Calculated properties

Ba3BiO in R-3m, Si substituting for Bi, 1 in 7 by HSE06 -> near-Fermi-level density of states (DOS, window half-width ≈ 0.4 eV) 0.441 states/eV per atom
Pd10InHgSe2 in #139 by MS-B86bl (remark: doubtful: it includes the strain energy of another functional's geometry) -> E_mix (ref. Pd5InSe and Pd5HgSe, both P4/mmm) -2.609 meV per atom
(001)-oriented VP4 surface in #12, film thickness 19.5 Å by optB86b-vdW -> workfunction 5.38 eV
CoPt3 in #139, Zn-for-Co substitution (ZnCo), 1/8 substitution by HSE06 (remark: doubtful: the run may have ended in a false, metastable or unconverged electronic or spin state) -> near-Fermi-level density of states (DOS, window half-width ≈ 0.4 eV) 0.599 states/eV per atom, spin polarisation in the vicinity of the Fermi level -36.93 %, net magnetic moment of the simulation cell (spin only) 26.29 μB, maximum atom-resolved spin moment 2.492 μB
V2CS2 in #164 by r2SCAN -> theoretical band gap Eg 0.00 eV
LiH2N, Ni-for-Li substitution (NiLi) in a sheet, 12.5% Ni substitution by r2SCAN (remark: doubtful) -> electron affinity χ 1.44 eV
Mg2GeSe4 in #121, neutral Se on the Ge site (SeGe), 35 atoms/cell by HSE06 -> theoretical largest energy gap near the Fermi level 1.686 eV, theoretical gap between the highest occupied and lowest unoccupied levels 1.686 eV; vs experimental value: undoped Mg2GeSe4 (orthorhombic, Pnma): band gap = 2.02 eV (single crystal)
FrCsMn2Br6 in P-6m2 by Hartree-Fock (remark: not the ground state; doubtful: it includes the strain energy of another functional's geometry) -> E_mix (ref. FrMnBr3 and CsMnBr3, both P63/mmc) 2.204 meV per atom
Y2Ge in #157 by PBEsol -> near-Fermi-level density of states (DOS, window half-width ≈ 0.4 eV) 1.228 states/eV per atom
(001)-oriented Na3Ca2TaO6 surface in #70, film thickness 9.8 Å by PBEsol -> VBM depth below vacuum 3.83 eV
KNaSn2Cl6 in #146 by r2SCAN -> unit-cell edge length a 7.694 angstrom, unit-cell parameter c 18.90 angstrom
(110)-oriented MgZrPdZn surface in #216, film thickness 18.3 Å by r2SCAN+SOC -> surface energy σ 1.51 J m⁻²